DFT results

We ran RPBE ΔSCF on r2SCAN+rVV10 geometries on a surface Si atom (bonded to 4 Ni and Si, and to Ni of the adsorbate; level with the adsorbate-free surface's top heavy atom) beside reacted Ni(CO)4 (split into C3NiO3 (on Ni and Si) and CO (on Ni)) on clean (010)-oriented NiSi surface (Pnma convention, b shorter than a and c) (adsorbate coverage of 0.89 per nm²) (remark: its lab check passed, but had no case like this; the thin slab distorts; the surface is metastable, as it has a lower form; other products may be lower) and found that its core-level Si 2p3/2 binding energy (from the Fermi level, calibrated to one measured line) is 99.55 eV and its core-level Si 2p3/2 binding-energy shift (relative to the substrate's own line) is -0.13 eV.
We ran PBEsol ΔSCF on r2SCAN+rVV10 geometries on a Si atom (bonded to 2 H and 2 C) of gaseous dimethylsilane (SiH2Me2) (single molecule in vacuum) and found that its core-level Si 2p3/2 binding energy (from the vacuum level, calibrated to one measured line) is 106.29 eV and its core-level Si 2p3/2 binding-energy shift (relative to Si bonded to 4 H in gaseous SiH4) is -0.81 eV.
We ran r2SCAN ΔSCF on r2SCAN+rVV10 geometries on a surface Si atom (bonded to Si and 2 Ge, and to O of the adsorbate; 0.1 Å below the adsorbate-free surface's top heavy atom) beside reacted acetic acid (turned into C2H5O2 (with H from the slab, on Si)) on (100)-oriented Si0.5Ge0.5 in the 2×1 dimer reconstruction with one chemisorbed H at every dimer atom (adsorbate coverage of 0.82 per nm²) (remark: one random arrangement of the alloy; other products may be lower) and found that its core-level Si 2p3/2 binding energy (from the vacuum level of the adsorbate-free surface, calibrated to one measured line) is 104.78 eV, its core-level Si 2p3/2 binding-energy shift (relative to the substrate's own line) is 0.82 eV, its initial-state part of the Si 2p3/2 shift (relative to the substrate's own line) is 0.49 eV and its final-state (screening) part of the Si 2p3/2 shift (relative to the substrate's own line) is 0.33 eV.
When a surface Si atom (bonded to H and 3 Si; 0.3 Å below the adsorbate-free surface's top heavy atom) beside reacted HCl (split into Cl (on Si) and H (on Si)) on Si(100)-p(2×2) (clean, buckled dimers) (adsorbate coverage of 0.85 per nm²) is calculated with r2SCAN ΔSCF on r2SCAN+rVV10 geometries (remark: other products may be lower), the core-level Si 2p3/2 binding energy (from the vacuum level of the adsorbate-free surface, calibrated to one measured line) is 104.58 eV, the core-level Si 2p3/2 binding-energy shift (relative to the substrate's own line) is 0.34 eV, the initial-state part of the Si 2p3/2 shift (relative to the substrate's own line) is 0.11 eV and the final-state (screening) part of the Si 2p3/2 shift (relative to the substrate's own line) is 0.23 eV.
We ran r2SCAN ΔSCF on r2SCAN+rVV10 geometries on a Si atom (bonded to 3 Rh of the surface) of the adsorbed product of the step SiH3* → SiH2* + H* (earlier: SiH4 dissociates at its bond to H) on clean (111) surface of rhodium (adsorbate coverage of 1.01 per nm²) (remark: its lab check passed, but had no case like this; two H had left the Si atom beforehand, which the equation doesn't show; the product may have lower forms) and found that its core-level Si 2p3/2 binding energy (from the Fermi level, calibrated to one measured line) is 98.59 eV.
When a Si atom (bonded to H and 3 Cl, and to O of the surface) of intact adsorbed SiHCl3 on amorphous Al2O3 with 7.2 OH per nm² (coverage 0.90 per nm²) is calculated with PBEsol ΔSCF on r2SCAN+rVV10 geometries (remark: its lab check passed, but had no case like this; one small patch, and a learned potential made the glass; the surface is metastable, as it has a lower form; at best metastable, as a reacted form is lower; a bond of the surface opens), the core-level Si 2p3/2 binding energy (from the vacuum level of the adsorbate-free surface, calibrated to one measured line) is 107.83 eV.
When a Si atom (bonded to 4 Cl, and to N of the surface) of intact adsorbed SiCl4 on amorphous Si3N4 with NH2 and NH surface densities of 4.3 and 4.3 nm⁻², respectively (adsorbate coverage of 0.86 per nm²) is calculated with PBEsol ΔSCF on r2SCAN+rVV10 geometries (remark: its lab check passed, but had no case like this; one small patch, and a learned potential made the glass; the surface is metastable, as it has a lower form; a bond of the surface opens), the core-level Si 2p3/2 binding energy (from the vacuum level of the adsorbate-free surface, calibrated to one measured line) is 106.58 eV and the core-level Si 2p3/2 binding-energy shift (relative to the substrate's own line) is 1.47 eV.
When a Si atom (in SiH3; bonded to 3 H, and to 3 Mo of the surface) of the adsorbed product of the step SiH4 → SiH3* + H* on bare Mo(110) (coverage 0.89 per nm²) is calculated with r2SCAN ΔSCF on r2SCAN+rVV10 geometries (remark: its lab check passed, but had no case like this; the product may have lower forms), the core-level Si 2p3/2 binding energy (from the Fermi level, calibrated to one measured line) is 99.69 eV.
We ran r2SCAN ΔSCF on r2SCAN+rVV10 geometries on a surface Si atom (bonded to H, Si and 4 Ti; level with the adsorbate-free surface's top heavy atom) beside reacted trisilylamine (split into H8NSi3 (on Si and Ti) and H (on Si and Ti)) on clean (001)-oriented C54 TiSi2 surface (adsorbate coverage of 0.64 per nm²) (remark: its lab check passed, but had no case like this; the thin slab distorts; the surface is metastable, as it has a lower form; other products may be lower) and found that its core-level Si 2p3/2 binding energy (from the Fermi level, calibrated to one measured line) is 99.49 eV, its core-level Si 2p3/2 binding-energy shift (relative to the substrate's own line) is 0.51 eV, its initial-state part of the Si 2p3/2 shift (relative to the substrate's own line) is 0.61 eV and its final-state (screening) part of the Si 2p3/2 shift (relative to the substrate's own line) is -0.10 eV.
When a Si atom (in Cl3Si; bonded to 3 Cl, and to O of the surface) of the adsorbed product of the step O-H* + Si(nPr)Cl3 → O-SiCl3* + C3H8 on amorphous SiO2 with 4.1 OH per nm² (coverage 0.69 per nm²) is calculated with r2SCAN ΔSCF on r2SCAN+rVV10 geometries (remark: its lab check passed, but had no case like this; one small patch, and a learned potential made the glass; the surface is metastable, as it has a lower form; the product may have lower forms), the core-level Si 2p3/2 binding energy (from the vacuum level of the adsorbate-free surface, calibrated to one measured line) is 109.60 eV, the core-level Si 2p3/2 binding-energy shift (relative to the substrate's own line) is 0.74 eV, the initial-state part of the Si 2p3/2 shift (relative to the substrate's own line) is 1.01 eV and the final-state (screening) part of the Si 2p3/2 shift (relative to the substrate's own line) is -0.27 eV.
We ran r2SCAN ΔSCF on r2SCAN+rVV10 geometries on a Si atom (in C3H9Si; bonded to 3 C, and to O of the surface) of reacted SiMe3(OMe) (split into C3H9Si (on O) and CH3O (on Hf)) on OH-terminated m-HfO2(-111) (terminal OH: 2.3 nm⁻², bridging OH: 2.3 nm⁻²) (adsorbate coverage of 0.76 per nm²) (remark: its lab check passed, but had no case like this; other products may be lower) and found that its core-level Si 2p3/2 binding energy (from the vacuum level of the adsorbate-free surface, calibrated to one measured line) is 106.21 eV.
We ran r2SCAN ΔSCF on r2SCAN+rVV10 geometries on a surface Si atom (bonded to 3 Co and 3 Si, and to O of the adsorbate; 0.1 Å below the adsorbate-free surface's top heavy atom) beside intact adsorbed HCOOH on pristine CoSi2(111) terminated by a complete Si–Co–Si triple layer (adsorbate coverage of 0.91 per nm²) (remark: its lab check passed, but had no case like this; at best metastable, as a reacted form is lower) and found that its core-level Si 2p3/2 binding energy (from the Fermi level, calibrated to one measured line) is 99.71 eV, its core-level Si 2p3/2 binding-energy shift (relative to the substrate's own line) is 0.33 eV, its initial-state part of the Si 2p3/2 shift (relative to the substrate's own line) is 0.33 eV and its final-state (screening) part of the Si 2p3/2 shift (relative to the substrate's own line) is 0.00 eV.
When a Si atom (in C3H9Si; bonded to 3 C, and to N of the surface) of reacted SiMe3Cl (split into C3H9Si (on N and Ti) and Cl (on Ti)) on bare TiN(100) surface (adsorbate coverage of 0.86 per nm²) is calculated with r2SCAN ΔSCF on r2SCAN+rVV10 geometries (remark: its lab check passed, but had no case like this; other products may be lower), the core-level Si 2p3/2 binding energy (from the Fermi level, calibrated to one measured line) is 101.62 eV.
When a surface Si atom (bonded to 3 O and N; 1.8 Å below the surface's top heavy atom) of amorphous Si2N2O with 1.7 NH2, 3.4 OH and 3.4 NH per nm² is calculated with r2SCAN ΔSCF on r2SCAN+rVV10 geometries (remark: its lab check passed, but had no case like this; one small patch, and a learned potential made the glass; the surface is metastable, as it has a lower form), the core-level Si 2p3/2 binding energy (from the vacuum level, calibrated to one measured line) is 107.29 eV, the core-level Si 2p3/2 binding-energy shift (relative to the substrate's own line) is 0.63 eV, the initial-state part of the Si 2p3/2 shift (relative to the substrate's own line) is 0.18 eV and the final-state (screening) part of the Si 2p3/2 shift (relative to the substrate's own line) is 0.45 eV.
We ran HSE06 ΔSCF on r2SCAN+rVV10 geometries on a Si atom (in SiH2; bonded to 2 H, and to 2 O and Zr of the surface) of reacted SiH2I2 (split into SiH2 (on O and Zr), I (on Zr) and I (with no bond to the surface)) on hydroxyl-covered monoclinic ZrO2(-111) with a bridging OH density of 4.5 × 10¹⁴ cm⁻² (adsorbate coverage of 0.75 per nm²) (remark: its lab check passed, but had no case like this; other products may be lower) and found that its core-level Si 2p3/2 binding energy (from the vacuum level of the adsorbate-free surface, calibrated to one measured line) is 106.60 eV.
When a Si atom (bonded to 3 C and Cl) of intact adsorbed SiMe3Cl on clean (0001) surface of ruthenium (adsorbate coverage of 0.99 per nm²) is calculated with r2SCAN ΔSCF on r2SCAN+rVV10 geometries (remark: its lab check passed, but had no case like this; at best metastable, as a reacted form is lower), the core-level Si 2p3/2 binding energy (from the Fermi level, calibrated to one measured line) is 101.30 eV.
When a surface Si atom (bonded to H and 3 C; level with the surface's top heavy atom; one of 12 alike) of (0001)-oriented 4H-SiC with all top-layer Si atoms capped 1:1 by H is calculated with HSE06 ΔSCF on r2SCAN+rVV10 geometries, the core-level Si 2p3/2 binding energy (from the vacuum level, calibrated to one measured line) is 105.52 eV and the core-level Si 2p3/2 binding-energy shift (relative to the substrate's own line) is -0.12 eV.
We ran PBEsol ΔSCF on r2SCAN+rVV10 geometries on a Si atom (in ClSi; bonded to Cl, and to 4 W of the surface) of reacted SiCl4 (split into ClSi (on W) and 3 × Cl (on W)) on clean (110) surface of tungsten (adsorbate coverage of 0.88 per nm²) (remark: its lab check passed, but had no case like this; other products may be lower) and found that its core-level Si 2p3/2 binding energy (from the Fermi level, calibrated to one measured line) is 99.53 eV.
We ran HSE06 ΔSCF on r2SCAN+rVV10 geometries on a Si atom (bonded to 2 H and 2 I, and to O of the surface) of intact adsorbed SiH2I2 on a-InGaZnO4 (6.9 OH/nm²) (adsorbate coverage of 0.86 per nm²) (remark: its lab check passed, but had no case like this; one small patch, and a learned potential made the glass; the surface is metastable, as it has a lower form; at best metastable, as a reacted form is lower) and found that its core-level Si 2p3/2 binding energy (from the vacuum level of the adsorbate-free surface, calibrated to one measured line) is 107.16 eV.